In2Al5As4Bi3 in R3m by PET-OMat-S (machine-learned potential) => lowest optical phonon frequency at Γ (imaginary shown as negative) 19.41 cm⁻¹
Na4RaP2 in R-3m, -2% uniaxial strain along [1-100] by PET-MAD-S 1.6+D3(BJ) (machine-learned potential) => volume per atom 25.3 Å^3/atom
Be₄CsP₃ in P4/mmm by PET-OMat-S (machine-learned potential) => c44 29.55 GPa, Poisson's ratio ν_H in the Hill approximation 0.203, longitudinal wave velocity of the polycrystalline aggregate 5.691 km s⁻¹, polycrystalline shear wave velocity 3.475 km s⁻¹, θ_D^el 442.7 K
MgTe₆Zn₅ in P3m1 by GGA-PBEsol => enthalpy of formation -0.46 eV atom⁻¹
Pd₂Si₃ in P6₃/mmc by GGA-PBEsol => lowest optical phonon frequency at Γ (imaginary shown as negative) 24.47 cm⁻¹
ordered Sn₂.₅Ge₀.₅C₂ in I-4 by r2SCAN meta-GGA => volume per atom 18.1 Å^3/atom
MgV2Rh3 in P4/mmm by HSE06 hybrid DFT => B_0 162 GPa
AgAlSe2 in R-3m by GGA-PBEsol => calculated E_g (direct) 1.329 eV; vs experiment: AgAlSe2 (chalcopyrite, I-42d): band gap 2.55 eV
PbRh₁₀Sn in C2/m, -2% uniaxial strain along [100] by PET-OMat-S (machine-learned potential) => lowest optical phonon frequency at Γ (imaginary shown as negative) 66.56 cm⁻¹
MgPd2Cd3 in P6/mmm, on the lattice of MgPd2Zn3 by GGA-PBEsol => lowest optical phonon frequency at Γ (imaginary shown as negative) -109.5 cm⁻¹
BaRh₂Zn in R-3m by PET-OMAD-S (machine-learned potential) => lowest optical phonon frequency at Γ (imaginary shown as negative) 40.59 cm⁻¹
CoNi2Ga3 in P4/mmm by GGA-PBEsol => volume per atom 11.7 Å^3/atom